Computed values

| Compound | Space group | Case | Method | Remark | Result |
|---|---|---|---|---|---|
| β-Ga2O3 | C2/m | Be on Ga's site next to Mg on Ga's site, in its lowest form at each charge | DFT-r2SCAN | not checked against measurements | relaxation volume (charge state -1, electron reservoir at the VBM) -3.4 Å³; relaxation volume (charge state -1, electron reservoir at the CBM) -10.6 Å³ |
| alpha-Ge | - | C_Ge-V_Ge complex, in its lowest form at each charge | DD-r2SCAN | - | relaxation volume (charge state -2, electron reservoir at the VBM) -31.3 Å³; relaxation volume (charge state -2, electron reservoir at the CBM) -46.8 Å³; lowest (most negative or least positive) strain derivative of the formation energy among defect orientations, (001) biaxial tension, charge state -2, Fermi level at the valence band maximum 165 meV/%; biaxial strain coefficient of the defect formation energy ((001) plane, tensile positive), highest value over all orientations, charge state -2, Fermi energy at the valence-band edge 233 meV/%; rate of change of the formation energy with uniaxial-stress tensile strain along [110], q = -2, Fermi energy at the valence band edge, lowest value over orientations 49 meV/%; maximum strain derivative of the defect formation energy over orientations, uniaxial tension along [110], charge state -2, Fermi level at the VBM 180 meV/% |
| 4H-SiC | - | Be_Si-Sc_Si complex, in its lowest form at each charge | DFT-HSE06 | not checked against measurements | relaxation volume (charge state -2, electron reservoir at the VBM) 7.8 Å³; relaxation volume (charge state -2, electron reservoir at the CBM) 7.1 Å³; ∂E^f/∂ε_biax, (001) plane, tensile ε > 0, q = -2, E_F = VBM -239 meV/%; rate of change of the formation energy with uniaxial-stress tensile strain along [100], q = -2, Fermi energy at the valence band edge, lowest value over orientations -95 meV/%; maximum strain derivative of the defect formation energy over orientations, uniaxial tension along [100], charge state -2, Fermi level at the VBM -93 meV/% |
| HfZrO4 | Pc, no. 7 | La_Hf-N_O complex, an ordered alloy, in its lowest form at each charge | DFT-HSE06 | not checked against measurements | relaxation volume (charge state +2, electron reservoir at the VBM) 17.5 Å³; relaxation volume (charge state +2, electron reservoir at the CBM) 21.0 Å³; ∂E^f/∂ε_biax, (001) plane, tensile ε > 0, q = +2, E_F = VBM -372 meV/%; linear coefficient of E_f(ε) for uniaxial stress in the [100] direction, ε > 0 in tension, charge state +2, ε_F at the VBM -167 meV/% |
| zinc-blende InP | F-43m, no. 216 | Be_i, in the lowest form on its migration path | DFT-HSE06 | a rival form or path lies close; the same calculation in r2SCAN missed its lab check | relaxation volume (charge state +2, electron reservoir at the VBM) 11.4 Å³; relaxation volume (charge state +2, electron reservoir at the CBM) 39.7 Å³ |
| monoclinic ZrO2 | P21/c | Ti on Zr's site next to interstitial O, in its lowest form at each charge | DFT-HSE06 | not checked against measurements | relaxation volume ΔV_rel of the 0 charge state 1.3 Å³; rate of change of formation energy with (001) in-plane biaxial tensile strain at charge 0 120 meV/%; slope of defect formation energy vs. axial tensile strain, uniaxial stress in the [100] direction, q = 0 -14 meV/% |
| rhombohedral CaSi2 | R-3m, no. 166 | N_i-V_Ca complex, in a hole beside the vacant site | DFT-r2SCAN | probably only metastable against splitting into two defects | relaxation volume V_rel calculated with a supercell of 192 lattice sites 0.4 Å³; d_min(defect–Si) 1.78 Å; N defect to vacant-site-center distance 4.00 Å; QTAIM charge of the N defect atom -2.32 e |
| wurtzite GaN | - | F_N-Mn_Ga complex, in its lowest form at each charge | DFT-HSE06 | not checked against measurements | relaxation volume (charge state -1, electron reservoir at the VBM) 8.6 Å³; relaxation volume (charge state -1, electron reservoir at the CBM) 2.5 Å³; ∂E^f/∂ε_biax, (001) plane, tensile ε > 0, q = -1, E_F = VBM -47 meV/%; rate of change of the formation energy with uniaxial-stress tensile strain along [100], q = -1, Fermi energy at the valence band edge, lowest value over orientations -33 meV/%; maximum strain derivative of the defect formation energy over orientations, uniaxial tension along [100], charge state -1, Fermi level at the VBM 15 meV/% |